| formula | space group | system | functional | magnetic moment of Na at the transition state [Bohr magnetons] | transition-state relaxation volume [Å^3] | minimum Na-Al distance at the transition state [Å] | minimum Na-Ni distance at the transition state [Å] |
|---|---|---|---|---|---|---|---|
| Al₃Ni₂ | P3̄m1, No. 164 | vacancy-assisted Na migration, on Ni's site, paired with a vacancy of Ni | r²SCAN | 0 | 12.8 | 2.62 | 2.63 |